DFT results

## Rb2PtI6 (Fm-3m), +3% biaxial strain in the (001) plane, other dimensions held
r2SCAN meta-GGA results
mean distance to the nearest neighbour: 3.009 Å
shortest distance from Rb to its first shell of neighbours: 4.089 Å
longest distance from Rb to its first shell of neighbours: 4.145 Å

## TaAs (F-43m, No. 216)
MACE-MPA-0 (machine-learned potential) results
energy relative to the I41md structure: 994.2 meV/atom

## ordered Mg0.25Hg0.25Zn0.5S (P3m1, No. 156), P3m1 ordered phase, 40% dissimilar pairs
WC results
computed band gap: 0.86 eV

## Al2PAs (R3m)
PBE+D3 results
computed smallest direct gap: 2.141 eV

## 3C-SiC, -1% equibiaxial strain in (111)
DFT (PBE) results
static dielectric constant: 10.3
experiment: unstrained SiC (3C, F-43m): static permittivity 9.6

## Y4PSe3 (Pm-3m, No. 221)
DFT (PBE) results
remark: without LO-TO splitting
highest zone-center phonon: 253 cm⁻¹

## ordered Sc0.5In0.25Al0.25N (R-3m, No. 166), R-3m ordered phase, 20% dissimilar pairs
DFT (PBE) results
volume: 11.2 Å³ per atom

## Hf3SiO8 (P2/m, No. 10), under 10 GPa pressure
GLLB-SC results
electron effective mass: 0.71 electron masses